Within r2SCAN+rVV10, monoclinic AuY4AsTe2 (P2/m) is found to have a Fermi-level DOS projected onto Y 4d orbitals (per eV per Y atom) of 0.92, a Fermi-level DOS projected onto Au 5d orbitals (per eV per Au atom) of 0.057, a Fermi-level DOS projected onto As 4s orbitals (per eV per As atom) of 0.004, a Fermi-level DOS projected onto As 4p orbitals (per eV per As atom) of 0.087, a Fermi-level DOS projected onto Te 5s orbitals (per eV per Te atom) of 0.007 and a Fermi-level DOS projected onto Te 5p orbitals (per eV per Te atom) of 0.11.
Within DFT (r2SCAN), orthorhombic intermetallic LaPt5Sn2 (Immm) is found to have a Fermi-level DOS projected onto La 5d orbitals (per eV per La atom) of 0.50, a Fermi-level DOS projected onto La 4f orbitals (per eV per La atom) of 0.087, a Fermi-level DOS projected onto Pt 5d orbitals (per eV per Pt atom) of 0.51, a Fermi-level DOS projected onto Sn 5s orbitals (per eV per Sn atom) of 0.054 and a Fermi-level DOS projected onto Sn 5p orbitals (per eV per Sn atom) of 0.47.
Within r2SCAN+rVV10, orthorhombic tantalum(IV) telluride (Fmm2) is found to have a Fermi-level DOS projected onto Ta 5d orbitals (per eV per Ta atom) of 0.25, a Fermi-level DOS projected onto Te 5s orbitals (per eV per Te atom) of 0.005 and a Fermi-level DOS projected onto Te 5p orbitals (per eV per Te atom) of 0.048.
Within r2SCAN+rVV10, tetragonal lanthanum indium antimonide (La2InSb4) (P-4m2) is found to have a Fermi-level DOS projected onto La 5d orbitals (per eV per La atom) of 0.36, a Fermi-level DOS projected onto La 4f orbitals (per eV per La atom) of 0.059, a Fermi-level DOS projected onto In 5s orbitals (per eV per In atom) of 0.12, a Fermi-level DOS projected onto In 5p orbitals (per eV per In atom) of 0.070, a Fermi-level DOS projected onto Sb 5s orbitals (per eV per Sb atom) of 0.019 and a Fermi-level DOS projected onto Sb 5p orbitals (per eV per Sb atom) of 0.15.